Computed values

Al3B5N8 (#8), -1% strain applied along the [100] axis by PBEsol → electron effective mass 0.42 m_0
W4SSe7 (#156), (0001) plane strained biaxially by +1.2% by PBE+D3(BJ) → electron effective mass 0.47 m_0
RbKMnF4 (#107), (100) plane strained biaxially by +1.5% by PBE → electron effective mass 0.52 m_0
Pb2ScTaO6 (#123) by PBE (remark: doubtful) → electron effective mass 0.46 m_0